Q: What does r2SCAN meta-GGA give for InNaSn2 (P212121, no. 19)?
A: The formation energy is -0.2 eV per atom.

Task: estimate the r2SCAN meta-GGA result for Rb3S4Ta (Pnma, no. 62).
Answer: electronic permittivity by r2SCAN 3.44

Q: What does DFT (PBE) give for ScCrRh6C (F-43m)?
A: The largest atomic moment is 2.69 μB, the magnetisation is 0.19 T, the size of the spin polarisation at Fermi level is 20 % and the lead of parallel spins over the best other order is 167 meV per magnetic atom.

Task: estimate the r2SCAN meta-GGA result for FePtSb4 (P2/m, no. 10).
Answer: net magnetic moment 0.0 μB per atom